dimolybdenum nitride in Pmmn | r2SCAN meta-GGA | net moment 0.00 μB/atom
Ta2ZrO7 in C2/c | r2SCAN meta-GGA | net moment 0.00 μB/atom
NbHfSi2 in Pc | r2SCAN meta-GGA | volume 16.3 Å³/atom
K2TiO2S in Cmcm | r²SCAN+rVV10 | volume 18.6 Å³/atom